First-principles data

Ta₄AuC₂P (P6̄m2) / r2SCAN / density of states within about 0.2 eV of the Fermi level: 0.360 states/eV per atom